{"formula": "Cs2GeF6", "sg": "Fm-3m", "xc": "r²SCAN+rVV10", "energy of formation [eV/atom]": -3.06}
{"formula": "barium zinc tantalate", "sg": "P-3m1, No. 164", "xc": "r²SCAN", "energy of formation [eV/atom]": -3.11}
{"formula": "Ba2Cu2HfS5", "sg": "C2/m, No. 12", "xc": "r²SCAN", "energy of formation [eV/atom]": -1.66}
{"formula": "BaPbTeSe", "sg": "P4mm, No. 99", "xc": "r²SCAN+rVV10", "energy of formation [eV/atom]": -1.41}
{"formula": "MgW4O12", "sg": "P1, No. 1", "xc": "r²SCAN+U", "energy of formation [eV/atom]": -2.24}
{"formula": "Mg6NiFeO8", "sg": "P4/mmm, No. 123", "xc": "r²SCAN+U", "energy of formation [eV/atom]": -2.62}
{"formula": "Sr4MgZnPt6F36", "sg": "P-1", "xc": "r²SCAN0", "energy of formation [eV/atom]": -2.54}
{"formula": "Mn2Pt5Cd3", "sg": "P4/mmm, No. 123", "xc": "r²SCAN", "energy of formation [eV/atom]": -0.55}
{"formula": "gallium monoxide", "sg": "Pbca, No. 61", "xc": "rev-vdW-DF2", "energy of formation [eV/atom]": -1.67}
{"formula": "Rb4Mo14N21", "sg": "P-6, No. 174", "xc": "r²SCAN", "energy of formation [eV/atom]": -0.51}
{"formula": "LaRh2As", "sg": "Cmcm, No. 63", "xc": "r²SCAN+rVV10", "energy of formation [eV/atom]": -1.00}
{"formula": "PbZnO2", "sg": "P-3m1, No. 164", "xc": "r²SCAN", "energy of formation [eV/atom]": -1.38}
{"formula": "ZrTiFeNiSb2", "sg": "P21/m, No. 11", "xc": "r²SCAN+rVV10", "energy of formation [eV/atom]": -0.49}
{"formula": "La2Pd2O7", "sg": "Fd-3m, No. 227", "xc": "r²SCAN", "energy of formation [eV/atom]": -2.03}
{"formula": "Sc12Co6Bi", "sg": "Im-3", "xc": "r²SCAN", "energy of formation [eV/atom]": -0.26}
{"formula": "BiSnSe3", "sg": "P21/m", "xc": "r²SCAN+rVV10", "energy of formation [eV/atom]": -0.40}